Y$_{2}$O$_{3}$-ZrO$_{2}$-La$_{2}$O$_{3}$ glass (26.7 mol% Y$_{2}$O$_{3}$ and 21.5 mol% La$_{2}$O$_{3}$, balance ZrO$_{2}$) was studied in r2SCAN+rVV10 (remark: a learned potential made the glass; this method failed its lab check; its conductivities tend to be low), where its diffuson thermal conductivity (Allen-Feldman) at 300 K equals 0.853 W/m-K and its 300 K thermal diffusivity equals 0.371 mm²/s. Within r2SCAN+rVV10, amorphous Hf62Al27La11 oxide (remark: a learned potential made the glass; this method failed its lab check; its conductivities tend to be low) is found to have a thermal conductivity at 100 K from Allen-Feldman theory of 0.379 W/m-K, a thermal conductivity at 150 K from Allen-Feldman theory of 0.534 W/m-K, a thermal conductivity at 200 K from Allen-Feldman theory of 0.656 W/m-K, a thermal conductivity at 250 K from Allen-Feldman theory of 0.747 W/m-K, a thermal conductivity at 400 K from Allen-Feldman theory of 0.897 W/m-K and a thermal conductivity at 500 K from Allen-Feldman theory of 0.944 W/m-K.